PBEsol gives WVN2 (space group P-3m1) a D(E) averaged from about 0.2 eV below to about 0.2 eV above EF of 0.483 states/eV per atom and an average vF of 5.017 10⁵ m/s.
PBEsol gives Cu3Co (space group R-3m, No. 166) (-1.5% biaxial strain in the (11-20) plane) a D(E) averaged from about 0.2 eV below to about 0.2 eV above EF of 0.662 states/eV per atom, an average vF of 4.206 10⁵ m/s, an electron spin polarization in an energy window around EF of -50.00 %, a maximum local spin moment of 1.537 μ_B, an E(ε) − E(0) of 4.859 meV atom⁻¹ and a direction-averaged in-plane stress σip (positive for tension) of -4.765 GPa.
SCAN predicts that MoTi (space group Cmmm, No. 65) (+0.5% biaxial strain in the (001) plane) has a D(E) averaged from about 0.2 eV below to about 0.2 eV above EF of 1.123 states/eV per atom and an average vF of 4.582 10⁵ m/s.
optB88-vdW predicts that Pt2SnTe6 (space group P-3m1, No. 164) has a D(E) averaged from about 0.2 eV below to about 0.2 eV above EF of 0.449 states/eV per atom.